With transition-state theory on r2SCAN+rVV10 (no better than guessing on published processes), we obtain for the initial uptake of RuO4 after the inhibitor benzotriazole (100 Pa; a full layer wherever it stays) on bare Cu(111) versus methylated amorphous SiO2 (a model of SiOCH), with 2.8 Si-CH3 and 1.4 OH per nm² (precursor at 10 Pa) (remark: this method missed its lab check on sticking probabilities; first steps on ideal surfaces, not a film's selectivity; one patch of a glass that a learned potential made; the slab may have a lower form; this approach missed its lab check on selectivity; uptake on Cu(111) is rough; uptake on SiOCH may be too low) a log10 of the uptake rate on Cu(111) over that on SiOCH (150 °C) of 8.6, a log10 of the uptake rate on Cu(111) over that on SiOCH (250 °C) of 7.1 and a log10 of the uptake rate on Cu(111) over that on SiOCH (350 °C) of 6.1.